Simulation summary

HSE06 gives polar orthorhombic (Pca21) Hf0.5Zr0.5O2 with Al on 12.5% of the cation sites and F on 6.25% of the anion sites (at zero stress, single quasirandom Hf14Zr14Al4O60F4 supercell without domain walls, tensor axes: 1 long axis, 3 along P (P = 0 in fluorite)) (remark: not checked against measurements; a more distorted form of the stress-free polar phase is lower) an elastic constant C44 of 79 GPa, an elastic constant C55 of 30 GPa and an elastic constant C66 of 86 GPa.

HSE06 gives polar orthorhombic (Pca21) HfO2 with Ta on 6.25% of the cation sites and N on 3.12% of the anion sites (at zero stress, single quasirandom Hf30Ta2O62N2 supercell without domain walls, tensor axes: 1 long axis, 3 along P (P = 0 in fluorite)) (remark: not checked against measurements) an elastic constant C44 of 99 GPa, an elastic constant C55 of 91 GPa and an elastic constant C66 of 134 GPa.

HSE06 gives polar orthorhombic (Pca21) ZrO2 with Mg on 3.12% of the cation sites and compensating vacancies on 1.56% of the O sites (at zero stress, single quasirandom Zr31MgO63 supercell without domain walls, tensor axes: 1 long axis, 3 along P (P = 0 in fluorite)) (remark: not checked against measurements) an elastic constant C44 of 83 GPa, an elastic constant C55 of 72 GPa and an elastic constant C66 of 111 GPa.

r2SCAN predicts that polar orthorhombic (Pca21) Hf0.25Zr0.75O2 with Sr on 3.12% of the cation sites and compensating vacancies on 1.56% of the O sites (stress-free, one quasi-random Zr24Hf7SrO63 cell, single domain, axis 1 the long one and 3 along the polarization as counted from fluorite) (remark: not checked against measurements) has an elastic constant C44 of 84 GPa, an elastic constant C55 of 77 GPa and an elastic constant C66 of 111 GPa.

r2SCAN+rVV10 predicts that O-deficient orthorhombic Pca2_1 HfO2 with uncompensated vacancies on 3.12% of the O sites (at zero stress, Hf32O62 supercell without domain walls, tensor axes: 1 long axis, 3 along P (P = 0 in fluorite)) (remark: not checked against measurements) has an elastic constant C44 of 98 GPa, an elastic constant C55 of 99 GPa and an elastic constant C66 of 141 GPa.

LDA gives polar orthorhombic (Pca21) HfO2 with Gd on 6.25% of the cation sites and compensating vacancies on 1.56% of the O sites ((001) film at 0% biaxial strain, one quasi-random Hf30Gd2O63 cell, single domain, axis 1 the long one and 3 along the polarization as counted from fluorite) (remark: not checked against measurements) an elastic constant C44 of 90 GPa, an elastic constant C55 of 88 GPa and an elastic constant C66 of 126 GPa.

r2SCAN predicts that HfO2 (Pca2₁) ((001) film, -1% biaxial strain, single domain, axis 1 = long axis, axis 3 ∥ P (fluorite reference)) (remark: not checked against measurements) has an elastic constant C44 of 100 GPa, an elastic constant C55 of 102 GPa and an elastic constant C66 of 148 GPa.

LDA gives Ge-doped polar orthorhombic Hf0.5Zr0.5O2 (Pca2₁) with Ge on 6.25% of cation sites (ε_biax = -1%, (001) film, one Hf15Zr15Ge2O64 SQS, monodomain, axes: 1 long, 3 along P (P = 0 in fluorite)) (remark: not checked against measurements) an elastic constant C44 of 88 GPa, an elastic constant C55 of 88 GPa and an elastic constant C66 of 132 GPa.

PBEsol gives polar orthorhombic (Pca21) HfO2 with Sn on 6.25% of the cation sites ((001) film at -2% biaxial strain, one quasi-random Hf30Sn2O64 cell, single domain, axis 1 the long one and 3 along the polarization as counted from fluorite) (remark: not checked against measurements) an elastic constant C44 of 95 GPa, an elastic constant C55 of 100 GPa and an elastic constant C66 of 149 GPa.

LDA gives polar orthorhombic (Pca21) Hf0.5Zr0.5O2 with Mg on 3.12% of the cation sites and compensating vacancies on 1.56% of the O sites (ε_biax = +1%, (001) film, one Zr16Hf15MgO63 SQS, monodomain, axes: 1 long, 3 along P (P = 0 in fluorite)) (remark: not checked against measurements) an elastic constant C44 of 83 GPa, an elastic constant C55 of 82 GPa and an elastic constant C66 of 117 GPa.

PBEsol predicts that polar orthorhombic (Pca21) Hf0.5Zr0.5O2 with Al on 6.25% of the cation sites and compensating vacancies on 1.56% of the O sites (ε_biax = +1%, (111) film, one Hf15Zr15Al2O63 SQS, monodomain, axes: 1 long, 3 along P (P = 0 in fluorite)) (remark: not checked against measurements) has an elastic constant C44 of 69 GPa, an elastic constant C55 of 52 GPa and an elastic constant C66 of 94 GPa.

PBEsol gives polar orthorhombic (Pca21) ZrO2 with Al on 6.25% of the cation sites and compensating vacancies on 1.56% of the O sites, with the dopants filling adjacent cation planes in turn, normal to the polar phase's b axis (stress-free, Zr30Al2O63 cell, single domain, axis 1 the long one and 3 along the polarization as counted from fluorite) (remark: not checked against measurements) an elastic constant C44 of 70 GPa, an elastic constant C55 of 59 GPa and an elastic constant C66 of 95 GPa.

HSE06 predicts that Ge-doped polar orthorhombic ZrO2 (Pca2₁) with Ge on 9.38% of cation sites (at zero stress, single quasirandom Zr29Ge3O64 supercell without domain walls, tensor axes: 1 long axis, 3 along P (P = 0 in fluorite)) (remark: not checked against measurements; the polar phase is strongly distorted) has an elastic constant C44 of 69 GPa, an elastic constant C55 of 18 GPa and an elastic constant C66 of 79 GPa.

r2SCAN gives polar orthorhombic (Pca21) HfO2 with Er on 6.25% of the cation sites and compensating vacancies on 1.56% of the O sites (ε_biax = 0%, (001) film, one Hf30Er2O63 SQS, monodomain, axes: 1 long, 3 along P (P = 0 in fluorite)) (remark: not checked against measurements) an elastic constant C44 of 90 GPa, an elastic constant C55 of 82 GPa and an elastic constant C66 of 121 GPa.

HSE06 gives polar orthorhombic (Pca21) HfO2 with Fe on 18.8% of the cation sites and compensating vacancies on 4.69% of the O sites (at zero stress, single quasirandom Hf26Fe6O61 supercell without domain walls, tensor axes: 1 long axis, 3 along P (P = 0 in fluorite)) (remark: not checked against measurements) an elastic constant C44 of 68 GPa, an elastic constant C55 of 46 GPa and an elastic constant C66 of 91 GPa.

LDA predicts that polar orthorhombic (Pca21) Hf0.5Zr0.5O2 with Y on 6.25% of the cation sites and compensating vacancies on 1.56% of the O sites (at zero stress, single quasirandom Hf15Zr15Y2O63 supercell without domain walls, tensor axes: 1 long axis, 3 along P (P = 0 in fluorite)) (remark: not checked against measurements) has an elastic constant C44 of 85 GPa, an elastic constant C55 of 85 GPa and an elastic constant C66 of 121 GPa.